DFT results

Within RPBE ΔSCF on r2SCAN+rVV10 geometries, a surface Ru atom (bonded to 2 H and 9 Ru, and to Hf of the adsorbate; level with the adsorbate-free surface's top heavy atom; one of 2 alike) beside intact adsorbed Hf(NMe2)4 on ruthenium (0001) bearing a complete H adlayer in the fcc positions (coverage 0.99 per nm²) (remark: its lab check passed, but had no case like this; partly dissociated, with a bond stretched by over 18%; a bond of the surface opens) is found to have a core-level Ru 3d5/2 binding energy (from the Fermi level, calibrated to one measured line) of 279.71 eV and a core-level Ru 3d5/2 binding-energy shift (relative to the substrate's own line) of -0.29 eV.

Within PBEsol ΔSCF on r2SCAN+rVV10 geometries, a surface Ru atom (bonded to 6 Al and 4 Ru, and to Cl of the adsorbate; 0.1 Å above the adsorbate-free surface's top heavy atom; one of 4 alike) beside reacted Cl2 (split into 2 × Cl (on Al and Ru)) on clean RuAl(110) (coverage 1.00 per nm²) (remark: its lab check passed, but had no case like this; its calibration, in a metal, may not carry over; other products may be lower) is found to have a core-level Ru 3d5/2 binding energy (from the Fermi level, calibrated to one measured line) of 278.68 eV.